Calculated properties

Formula; System; Theory; pre-kick mean Al-Br bond length to the surface [Å]; Mean internal Al-Br bond length of the group before the kick [Å]; Q_Bader(group) before recoil [e]; q_Bader of the kicked Al (before the kick) [e]; Average net atomic charge (Bader) per Br atom bonded to it before the recoil is applied [e]
aluminum (110) (clean starting surface, added bromine coverage 8.9 nm⁻²); recoil ejection of AlBr2 from the surface, 0.90 nm² cell, 0 K, initial velocity along the outward normal given to the whole AlBr2 unit, which is anchored by 2 Al-Br bonds and whose Al sits 1.16 Å below the top atom; r²SCAN; 2.40; 2.25; 0.77; 2.27; -0.81